Simulation summary

| Formula | System | Theory | Remark | Result |
|---|---|---|---|---|
| AlMe2Cl adsorbed on bare β-Ga2O3(010) | molecular adsorbate, areal density 0.73 nm⁻² | r²SCAN+rVV10 | the surface is metastable, as it has a lower form; at best metastable, as a reacted form is lower in r2SCAN+rVV10 | shortest bond from adsorbate Cl to surface Ga 2.28 Å; shortest bond from adsorbate C to surface Ga 2.07 Å; shortest bond from adsorbate Al to surface O 1.79 Å; largest Al-C bond length change upon adsorption 0.346 Å; largest Al-Cl bond length change upon adsorption 0.292 Å |
| atomic Cl adsorbed on GaN(0001), with H on three in four of the top Ga atoms | areal density of adsorbates: 0.95 nm⁻² | r²SCAN+rVV10 | a self-trapped state could be lower; the gap nearly closes, so it's sensitive to the cell and method; the slab has an unscreened polarization field; at best metastable, as a reacted form is lower in r2SCAN+rVV10 | shortest bond from adsorbate Cl to surface Ga 2.16 Å |